| Crystal | Symmetry | System | Functional | Calculated band gap [eV] |
|---|---|---|---|---|
| Hf2SnPtTe8 | P3m1 | - | HSE06 hybrid DFT | 0.00 |
| CaHfIrAl | F-43m | - | HSE06 hybrid DFT | 1.66 |
| Ge$_3$HfO$_8$ | Cmmm | - | r2SCAN-L | 2.11 |
| LaAuSe$_2$ | Pnnm | -3% biaxial strain in the (010) plane | optB88-vdW | 1.43 |